DFT results

At the MACE-MPA-0 (machine-learned potential) level, trigonal Sc₆GaAlN₈ (P3m1) (remark: doubtful) shows an elastic constant C44 of 118.0 GPa, a Poisson's ratio (Hill average) of 0.301, a longitudinal speed of sound in a polycrystal of 8.067 km/s, a transverse speed of sound in a polycrystal of 4.304 km/s and an elastic Debye temperature of 612.0 K.